DFT results

amorphous SiO2 with 4.1 OH per nm², RuO4 adsorbed on a full inhibitor layer of trimethoxy(propyl)silane (bound by Si(nPr)(OMe)3 + H* → SiC5H13O2* + CH4O; 2.8 per nm²), less one molecule per cell,, 1.45 nm² cell
functional: optB88-vdW//r²SCAN+rVV10
remark: not checked against measurements; one patch of a glass that a learned potential made; the slab has a lower form
molecular adsorption energy (negative if bound): -0.77 eV